DFT results

Compound; Space group; Method; Bulk elastic modulus [GPa]
rhombohedral NaPt4Sb2; R-3m, No. 166; PET-OMAD-S (machine-learned potential); 65